SrRh2Sn2 (I4/mmm) by PET-OMat-S (machine-learned potential) -> elastic stiffness coefficient c44 30.67 GPa, Poisson's ratio (Voigt–Reuss–Hill average) 0.323, longitudinal wave speed c_L in a polycrystal 3.788 km s⁻¹, v_t (polycrystal) 1.938 km s⁻¹, Debye characteristic temperature from elastic data 226.4 K
Ag2ZnIn2S5 (Cm), (0 1 0) surface, film thickness 6.0 Å by DFT (r2SCAN) -> IP 5.04 eV
tiemannite (mercuric selenide), Zr substituting for Hg, 1-in-16 replacement by DFT-PBEsol (remark: doubtful: it includes the strain energy of another functional's geometry) -> substitution energy E_sub -0.93 eV
Mg2Zn2STe3 (Pm), neutral vacancy on the Mg sublattice (next to 4 Te), 32-atom supercell, referenced to the pure elements by DFT-PBEsol (remark: doubtful) -> E_f 3.19 eV
Sn4PtS10 (P-3m1), neutral vacancy on the Sn sublattice (site 1 of 2), simulation box of 45 atoms by HISS -> calculated HOMO-LUMO energy gap ΔE_HL 0.923 eV
Sc4RhAu2Ag (R-3m), (11-20) surface, film thickness 7.1 Å by hybrid DFT (HSE06) -> calculated electronic band gap 0.00 eV
TlCNS (Pbcm), (010) surface, 10.0 Å film by DFT (r2SCAN) -> IP 5.89 eV
Pd4Ag3 (C2/m) by DFT (r2SCAN) -> V/N 15.9 Å³ per atom
Sn3Ge8Si (P3m1), As substituting for Si, 1 in 4 by r2SCAN+D3(BJ)-ATM -> substitution energy E_sub 0.19 eV
Zr2IrP (P21/m), (0 1 0) surface, film thickness 3.8 Å by DFT (r2SCAN) -> calculated electronic band gap 0.00 eV
InAlPSb (Cc), Te substituting for Sb, 1-in-8 replacement by DFT (r2SCAN) -> calculated largest energy gap near the Fermi level 1.297 eV, calculated HOMO-LUMO energy gap ΔE_HL 0.000 eV
calcium monophosphide (CaP) (P-62m), Pb substituting for P (site 1 of 2), 1-in-18 replacement by DFT (r2SCAN) -> a-axis lattice constant 7.692 Å, lattice parameter c 5.784 Å, mean nearest-neighbor distance d_NN of the dopant site 2.593 Å, relative change in volume per atom 2.481 %